Calculated properties

* tetragonal Mo₃ZnSi₅ (I4mm): r2SCAN largest atomic moment 0.20 μB, magnetisation 0.06 T, size of the spin polarisation at Fermi level 12 %
* W14O41(O2) (P-1): r2SCAN shear modulus 54 GPa, Young's modulus 143 GPa
* rhombohedral lanthanum oxynitrate (LaO(NO₃)) (R32): r2SCAN shear modulus 36 GPa, Young's modulus 94 GPa
* CaAg2SnO4 (C2/c), Pd on Ag's site: the study of a defect (r²SCAN+rVV10, against HSE06's band edges) defect's formation energy in mid-gap, under the growth that favours it 1.81 eV
* cubic Ti₇TaC₈ (Fm-3m): r2SCAN net moment 0.00 μB/atom
* orthorhombic UTiNi₂H₆ (Amm2): r2SCAN density 8.41 g/cm³, energy above competing phases 101 meV/atom, cohesive energy 3.65 eV/atom, states at Fermi level 0.36 per eV per atom
* trigonal Na₂Ba₄C₁₂H₇ (P3m1): r²SCAN+rVV10 volume 14.6 Å³/atom
* trigonal Nb₃CuC₂S₂(10-13) surface (P3m1): r2SCAN surface energy 1.38 J/m2
* ThTaN3 (Pm-3m), (110) surface: r2SCAN (remark: perhaps lowered by a distortion) surface energy 1.94 J/m2
* orthorhombic PrYSiO₄Te (Pbcm): r2SCAN (remark: 4f levels left out) computed band gap 2.48 eV
* bridgmanite (MgSiO3) (Pnma): r2SCAN net moment 0.00 μB/atom
* CaFeO3 (Pnma): r²SCAN+U density 4.46 g/cm³, energy above competing phases -18 meV/atom, states at Fermi level 0.12 per eV per atom
* Na6SeS5 (P31m), (0001) surface: r²SCAN+rVV10 (remark: may be polar) surface energy 0.52 J/m2
* orthorhombic YSnS₂I (Pnma): HSE06 computed least direct gap 2.48 eV, computed band gap with spin-orbit coupling 2.40 eV
* tetragonal ordered CdSn₀.₅Ge₀.₅P₂ (I-4): HSE06 computed least direct gap 1.40 eV, computed band gap with spin-orbit coupling 1.39 eV
* rhombohedral YBi₃S₆ (R-3m): r²SCAN+rVV10 density 5.80 g/cm³, energy above competing phases 53 meV/atom, cohesive energy 3.94 eV/atom